First-principles data

Crystal & Symmetry & Functional & Result \\
\hline
tetragonal LaRhAuAl₂ & P4/nmm & r²SCAN & colour CIELAB (L*) 78; colour CIELAB (a*) 0.00; colour CIELAB (b*) 1; colour CIELAB (C*) 1 \\
Sc2SnS4 & Cmcm & r²SCAN & bulk over shear modulus 1.89; longitudinal sound speed 5.36 km/s; transverse sound speed 2.99 km/s; mean sound speed 3.33 km/s; Debye temperature 356 K; minimum lattice thermal conductivity 0.82 W/(m K) \\
orthorhombic CuPtIrS₄ & Imma & r²SCAN & electron density of states mass 0.31 m_e; effective density of conduction states at 300 K 4.4e+18 per cm³; distance to the next conduction band 0.08 eV; hole mass 1.2 m_e; hole density of states mass 1.2 m_e; effective density of valence states at 300 K 3.4e+19 per cm³ \\
MgMnInCl5 & C2/c & HSE06 & calculated band gap 4.27 eV \\
rhombohedral Yb₃Ag₂Al₇ & R3̄m & r²SCAN & reflectance (450 nm) 59 %; reflectance (550 nm) 57 %; reflectance (633 nm) 57 %; reflectance (650 nm) 57 % \\
abhurite (Sn₂₁O₆(OH)₁₄Cl₁₆) & - & r²SCAN & formation energy -1.23 eV per atom \\
KZnAsTe3 & P21/m & r2SCAN+rVV10 & mean Bader charge (K) 0.80 e; mean Bader charge (Zn) 0.55 e; mean Bader charge (As) 0.29 e; mean Bader charge (Te) -0.55 e \\
tetragonal MnPdAuZn & I4̄m2 & r²SCAN & field gradient Vzz (Mn) -0.31 ×10²¹ V/m²; field gradient's asymmetry (Mn) 0.00; quadrupole coupling size (Mn) 2.47 MHz; highest NQR line (Mn) 0.741 MHz \\
orthorhombic Ag₂GeTe₃ & Imm2 & r2SCAN+rVV10 & permittivity at 633 nm (ε1) 6.8; permittivity at 633 nm (ε2) 5.1 \\
cubic AlNb₄Te₄Se₄ & F4̄3m & r2SCAN+rVV10 & quadrupole coupling size (Nb) 29.1 MHz; highest NQR line (Nb) 4.78 MHz; field gradient Vzz (Te) 15.7 ×10²¹ V/m²; field gradient's asymmetry (Te) 0.00; field gradient Vzz (Se) -3.35 ×10²¹ V/m²; field gradient's asymmetry (Se) 0.44 \\
orthorhombic VNiRuRh & Pmmm & r²SCAN & volume 12.6 Å³ per atom \\
triclinic C₄H₁₂N₂O₁₃Sr₂ & P1̄ & r2SCAN+rVV10 & calculated least direct gap 3.55 eV \\
orthorhombic PtGeSe & Pca2₁ & r2SCAN+SOC & valence spin splitting 57 meV; conduction spin splitting 81 meV \\
orthorhombic Fe₂IrSi & Immm & r²SCAN & states at Fermi level with spin-orbit coupling 0.44 per eV per atom; cohesive energy with spin-orbit coupling 5.36 eV/atom \\
monoclinic C₁₂H₁₄CdN₄O₇S & Cc & r2SCAN+rVV10 & field gradient Vzz (Cd) -7.17 ×10²¹ V/m²; field gradient's asymmetry (Cd) 0.41; field gradient Vzz (S) -22.1 ×10²¹ V/m²; field gradient's asymmetry (S) 0.70; quadrupole coupling size (S) 37.2 MHz; highest NQR line (S) 20.0 MHz \\
orthorhombic Ca₂CuRhN₂ & Pmmm & r²SCAN & interband ε2 (0.5 eV) 12; interband ε2 (0.75 eV) 8.0; interband ε2 (1 eV) 10; interband ε2 (1.25 eV) 6.3; interband ε2 (1.5 eV) 4.3; interband ε2 (2 eV) 4.1 \\